Calculated properties

HSE06 predicts that zinc germanium arsenide (No. 115) has a ΔE$_f$ of -0.20 eV/atom. Measurements on ZnGeAs2 (I-42d) find a formation enthalpy of -73.2 kJ/mol. r2SCAN gives Al$_4$BeTe$_7$ (No. 5) a ΔE$_f$ of -0.54 eV/atom. r2SCAN gives 6H-barium ruthenate a ΔE$_f$ of -2.04 eV/atom. r2SCAN gives magnesium orthostannate (No. 91) a ΔE$_f$ of -2.51 eV/atom.